Compound & System & Theory & Remark & ⁷¹Ga QCC (C_Q) [MHz] & Electric-field-gradient (EFG) asymmetry η \\
\hline
amorphous InGaZnO$_{4}$ with a low mass density of 4.75 g cm⁻³ & Ga atom (bonded to 5 O at 1.88 to 2.03 Å), melt-quench model no. 3, without defects & r2SCAN & such values missed their lab check; a learned potential made the glass & -14.6 & 0.66 \\